First-principles data

At the r2SCAN with a full core hole level, an O atom (neighbours In at 2.09 Å (which has 3 O), In at 2.20 Å (5 O), In at 2.30 Å (6 O); 3.23 Å from the defect) at an O vacancy (charge 0; the missing O was bonded to 3 In and 1 Ga; nearest metals In at 1.5 Å, In at 2.1 Å, In at 2.4 Å, Ga at 2.8 Å and In at 3.7 Å) in amorphous InGaZnO4 (cooled at 270 K/ps) (1 eV broadening, energy scale calibrated to ZnO's measured peak) (remark: such values missed their lab check; a learned potential made the glass) shows an onset energy of the oxygen K-edge NEXAFS spectrum at the 0.25 Mb level of 530.55 eV, a centroid energy of the O K-edge absorption spectrum between 528 and 548 eV of 537.90 eV, a photon energy of the 1st of 3 absorption maxima at the oxygen K edge of 533.2 eV, an O K-edge absorption peak energy (2nd of 3 peaks) of 537.9 eV and an energy of the 3rd of 3 peaks in the O K-edge XAS spectrum of 541.2 eV.